Calculated properties

In2SeS (R3m), nanosheet, 2 layers | r2SCAN+rVV10 | calculated energy gap 1.55 eV
AgLi2P(0001) slab (P6_3/mmc), 7.6 Å film | PBEsol | average nearest-neighbor distance 2.497 angstrom | film thickness measured between the outermost atomic centers 6.116 angstrom | min. internuclear distance 2.480 angstrom
alpha-BeO(10-10) slab, 4.7 Å film | AM05 | ionization potential 7.41 eV
body-centered tetragonal ZnO(100) slab, 8.3 Å film | HSE06@PBE | calculated energy gap 2.88 eV; vs experiment: bulk ZnO (adamantine, P63mc): band gap = 3.3 eV (300 K)